{"compound": "tetragonal SrCaGe", "space_group": "P4/nmm", "system": "In_Ca defect, site fraction 1/8", "method": "HSE06", "remark": "doubtful: it includes the strain energy of another functional's geometry", "energy of substitution [eV]": 0.57}
{"compound": "Sn2SiGe3", "space_group": "Pmm2", "system": "N substituting for Ge (next to 2 Ge and 2 Si), 1 in 12", "method": "r2SCAN+SOC", "remark": "doubtful: it includes the strain energy of another functional's geometry", "energy of substitution [eV]": 1.76}
{"compound": "tetragonal Sc2Ni4GaGe3", "space_group": "P-4m2", "system": "In_Ge defect (4-fold site), site fraction 1/12", "method": "HSE06", "remark": "doubtful: it includes the strain energy of another functional's geometry", "energy of substitution [eV]": 1.01}
{"compound": "orthorhombic FeAl6", "space_group": "Cmcm", "system": "Na_Al defect (site 2 of 3), site fraction 1/24", "method": "PET-MAD-S 1.6 (machine-learned potential)", "energy of substitution [eV]": 1.50}
{"compound": "B2 cobalt aluminide", "system": "Rh_Co defect, site fraction 1/16", "method": "LDA", "remark": "doubtful: it includes the strain energy of another functional's geometry", "energy of substitution [eV]": -0.61}
{"compound": "orthorhombic Ba2WO5", "space_group": "Pnma", "system": "Mn_W defect, site fraction 1/4", "method": "optB88-vdW", "remark": "doubtful: it includes the strain energy of another functional's geometry", "energy of substitution [eV]": 4.85}
{"compound": "monoclinic HfSn3S5Se3", "space_group": "Cm", "system": "Br_Se defect (site 2 of 3), site fraction 1/6", "method": "r2SCAN+rVV10+SOC", "remark": "doubtful: it includes the strain energy of another functional's geometry", "energy of substitution [eV]": -0.52}
{"compound": "FeB-type zirconium monogermanide", "system": "Si_Ge defect, site fraction 1/16", "method": "HSE06", "remark": "doubtful: it includes the strain energy of another functional's geometry", "energy of substitution [eV]": -0.19}
{"compound": "monoclinic lithium platinate (Li2PtO3)", "space_group": "C2/m", "system": "Mg_Li defect (site 1 of 3), site fraction 1/12", "method": "PBEsol", "energy of substitution [eV]": 0.00}
{"compound": "Hf4InSn", "space_group": "P4/mcc", "system": "Nb substituting for Hf, 1 in 16", "method": "MACE-MPA-0 (machine-learned potential)", "energy of substitution [eV]": 0.51}
{"compound": "tetragonal ZrNi5As", "space_group": "P4/mmm", "system": "Ga_As defect, site fraction 1/4", "method": "r²SCAN", "energy of substitution [eV]": 0.20}
{"compound": "monoclinic Sr4GeTeI2", "space_group": "P2/m", "system": "As_Ge defect, site fraction 1/4", "method": "PBEsol", "energy of substitution [eV]": -1.56}
{"compound": "cubic Ti6PdSn", "space_group": "Pm-3", "system": "W_Ti defect, site fraction 1/24", "method": "SG4", "remark": "doubtful: it includes the strain energy of another functional's geometry", "energy of substitution [eV]": 0.41}
{"compound": "tetragonal cobalt distannide (CoSn2)", "space_group": "I4/mcm", "system": "As_Co defect, site fraction 1/8", "method": "LDA", "remark": "doubtful: it includes the strain energy of another functional's geometry", "energy of substitution [eV]": 2.00}
{"compound": "rutile germania", "system": "Pb_Ge defect, site fraction 1/8", "method": "r²SCAN", "remark": "doubtful", "energy of substitution [eV]": 3.92}
{"compound": "rhombohedral Ba2Mg3Zn", "space_group": "R-3m", "system": "In_Mg defect, site fraction 1/12", "method": "PBEsol", "energy of substitution [eV]": -0.86}
{"compound": "monoclinic In4N3P", "space_group": "Pm", "system": "As_N defect (site 2 of 3), site fraction 1/12", "method": "MACE-MPA-0+D3(BJ) (machine-learned potential)", "energy of substitution [eV]": 0.44}
{"compound": "Ba2Mg3Si4", "space_group": "P-1", "system": "Zr substituting for Ba (14-fold site), 1 in 8", "method": "MS0", "remark": "doubtful: it includes the strain energy of another functional's geometry", "energy of substitution [eV]": 2.52}
{"compound": "trigonal YNi3AuB", "space_group": "P-31m", "system": "Ga_B defect, site fraction 1/6", "method": "HSE06", "energy of substitution [eV]": 1.66}
{"compound": "Cr3Si-type V3Ge", "system": "Ca_V defect, site fraction 1/24", "method": "r2SCAN+SOC", "remark": "doubtful: it includes the strain energy of another functional's geometry", "energy of substitution [eV]": 3.34}
{"compound": "D022 titanium trialuminide", "system": "As_Al defect (site 1 of 2), site fraction 1/27", "method": "PBEsol", "energy of substitution [eV]": -0.37}
{"compound": "orthorhombic distrontium cuprate (Sr2CuO3)", "space_group": "Immm", "system": "Pb_Sr defect, site fraction 1/10", "method": "r²SCAN", "remark": "doubtful: it includes the strain energy of another functional's geometry", "energy of substitution [eV]": 4.03}
{"compound": "monoclinic SnGe4", "space_group": "C2/m", "system": "In_Sn defect, site fraction 1/6", "method": "PBEsol", "energy of substitution [eV]": -0.05}
{"compound": "CdHg2Te3", "space_group": "Pmm2", "system": "I substituting for Te (site 2 of 4), 1 in 12", "method": "LDA", "remark": "doubtful: it includes the strain energy of another functional's geometry", "energy of substitution [eV]": -0.10}